hybrid DFT (HSE06) gives C-doped Pca2₁ ZrO₂ with C substituting on 3.12% of the anion sublattice and compensating O vacancies on 3.12% of O sites (stress-free, Zr32C2O60 cell, single domain, axis 1 the long one and 3 along the polarization as counted from fluorite) (remark: not checked against measurements) an elastic modulus C44 of 75 GPa, an elastic modulus C55 of 70 GPa and an elastic modulus C66 of 100 GPa.
hybrid DFT (HSE06) gives vacancy-compensated La-doped Pca2₁ HfO₂ (La on 12.5% of cation sites, vacancies on 3.12% of O sites) with the dopants filling adjacent cation planes normal to b in turn (stress-free, Hf28La4O62 cell, single domain, axis 1 the long one and 3 along the polarization as counted from fluorite) (remark: not checked against measurements) an elastic modulus C44 of 84 GPa, an elastic modulus C55 of 64 GPa and an elastic modulus C66 of 93 GPa.
r²SCAN+rVV10 predicts that Ga,P-codoped polar orthorhombic Hf₀.₅Zr₀.₅O₂ (Pca2₁) with 6.25% Ga and 6.25% P on the cation sites (stress-free, one quasi-random Hf14Zr14Ga2P2O64 cell, single domain, axis 1 the long one and 3 along the polarization as counted from fluorite) (remark: not checked against measurements) has an elastic modulus C44 of 78 GPa, an elastic modulus C55 of 70 GPa and an elastic modulus C66 of 86 GPa.
DFT (LDA) predicts that Sr,Mo-codoped polar orthorhombic HfO₂ (Pca2₁) with 6.25% Sr and 6.25% Mo on the cation sites (stress-free, one quasi-random Hf28Sr2Mo2O64 cell, single domain, axis 1 the long one and 3 along the polarization as counted from fluorite) (remark: not checked against measurements) has an elastic modulus C44 of 86 GPa, an elastic modulus C55 of 86 GPa and an elastic modulus C66 of 124 GPa.
DFT (r2SCAN) predicts that La,W-codoped polar orthorhombic HfO₂ (Pca2₁) with 6.25% La and 3.12% W on the cation sites (stress-free, one quasi-random Hf29La2WO64 cell, single domain, axis 1 the long one and 3 along the polarization as counted from fluorite) (remark: not checked against measurements) has an elastic modulus C44 of 90 GPa, an elastic modulus C55 of 78 GPa and an elastic modulus C66 of 118 GPa.
hybrid DFT (HSE06) gives polar Pca2₁ Hf₀.₅Zr₀.₅O₂ containing K on 6.25% of cation sites together with compensating O-site vacancies on 4.69% of O sites (stress-free, one quasi-random Hf15Zr15K2O61 cell, single domain, axis 1 the long one and 3 along the polarization as counted from fluorite) (remark: not checked against measurements; a more distorted form of the stress-free polar phase is lower) an elastic modulus C44 of 82 GPa, an elastic modulus C55 of 73 GPa and an elastic modulus C66 of 99 GPa.
hybrid DFT (HSE06) gives Y,P-codoped polar orthorhombic HfO₂ (Pca2₁) with 3.12% Y and 3.12% P on the cation sites (stress-free, one quasi-random Hf30YPO64 cell, single domain, axis 1 the long one and 3 along the polarization as counted from fluorite) (remark: not checked against measurements) an elastic modulus C44 of 91 GPa, an elastic modulus C55 of 74 GPa and an elastic modulus C66 of 117 GPa.
DFT (LDA) gives polar orthorhombic (Pca21) Hf0.75Zr0.25O2 with Ca on 3.12% of the cation sites and compensating vacancies on 1.56% of the O sites (stress-free, one quasi-random Hf23Zr8CaO63 cell, single domain, axis 1 the long one and 3 along the polarization as counted from fluorite) (remark: not checked against measurements) an elastic modulus C44 of 89 GPa, an elastic modulus C55 of 91 GPa and an elastic modulus C66 of 127 GPa.
hybrid DFT (HSE06) predicts that Y,Mo-codoped polar orthorhombic Hf₀.₅Zr₀.₅O₂ (Pca2₁) with 12.5% Y and 6.25% Mo on the cation sites (stress-free, one quasi-random Hf13Zr13Y4Mo2O64 cell, single domain, axis 1 the long one and 3 along the polarization as counted from fluorite) (remark: not checked against measurements) has an elastic modulus C44 of 79 GPa, an elastic modulus C55 of 57 GPa and an elastic modulus C66 of 102 GPa.
r²SCAN+rVV10 gives polar orthorhombic (Pca21) Hf0.5Zr0.5O2 with Sc on 6.25% of the cation sites and P on 6.25% of the cation sites (stress-free, one quasi-random Hf14Zr14Sc2P2O64 cell, single domain, axis 1 the long one and 3 along the polarization as counted from fluorite) (remark: not checked against measurements; linear only in small strains) an elastic modulus C44 of 82 GPa, an elastic modulus C55 of 70 GPa and an elastic modulus C66 of 103 GPa.
DFT (r2SCAN) gives polar orthorhombic (Pca21) HfO2 with Al on 3.12% of the cation sites and H on 1.56% of the anion sites (stress-free, one quasi-random Hf31AlO63H cell, single domain, axis 1 the long one and 3 along the polarization as counted from fluorite) (remark: not checked against measurements) an elastic modulus C44 of 96 GPa, an elastic modulus C55 of 86 GPa and an elastic modulus C66 of 131 GPa.
hybrid DFT (HSE06) gives Al,W-codoped polar orthorhombic HfO₂ (Pca2₁) with 6.25% Al and 3.12% W on the cation sites (stress-free, one quasi-random Hf29Al2WO64 cell, single domain, axis 1 the long one and 3 along the polarization as counted from fluorite) (remark: not checked against measurements) an elastic modulus C44 of 87 GPa, an elastic modulus C55 of 46 GPa and an elastic modulus C66 of 103 GPa.
DFT (LDA) predicts that polar Pca2₁ Hf₀.₅Zr₀.₅O₂ containing Tb on 6.25% of cation sites together with compensating O-site vacancies on 1.56% of O sites (stress-free, one quasi-random Hf15Zr15Tb2O63 cell, single domain, axis 1 the long one and 3 along the polarization as counted from fluorite) (remark: not checked against measurements) has an elastic modulus C44 of 85 GPa, an elastic modulus C55 of 85 GPa and an elastic modulus C66 of 120 GPa.
DFT (r2SCAN) predicts that Pca2₁ ZrO₂ with 6.25% Sn on the cation sites ((111) film at 0% biaxial strain, one quasi-random Zr30Sn2O64 cell, single domain, axis 1 the long one and 3 along the polarization as counted from fluorite) (remark: not checked against measurements) has an elastic modulus C44 of 85 GPa, an elastic modulus C55 of 73 GPa and an elastic modulus C66 of 116 GPa.
r²SCAN+rVV10 predicts that La,V-codoped polar orthorhombic HfO₂ (Pca2₁) with 9.38% La and 9.38% V on the cation sites (stress-free, one quasi-random Hf26La3V3O64 cell, single domain, axis 1 the long one and 3 along the polarization as counted from fluorite) (remark: not checked against measurements; the polar phase is strongly distorted) has an elastic modulus C44 of 67 GPa, an elastic modulus C55 of 34 GPa and an elastic modulus C66 of 71 GPa.